DFT results

Zr₅Ge₃N (P6₃/mcm, #193), P_N center, site fraction 1/4 / PET-OMat-S (machine-learned potential) / substitutional energy 1.33 eV
Ti₁₀Sn₇ (P-31m, #162), Hf_Ti center (14-fold site), site fraction 1/20 / hybrid DFT (HSE06) (remark: doubtful: it includes the strain energy of another functional's geometry) / substitutional energy 0.09 eV
antiperovskite copper palladium nitride, As_N center, site fraction 1/7 / hybrid DFT (HSE06) / substitutional energy 0.28 eV
Ba₄PbSeI₂ (P2/m, #10), Cl_I center (site 1 of 2), site fraction 1/8 / r2SCAN+rVV10 / substitutional energy -0.42 eV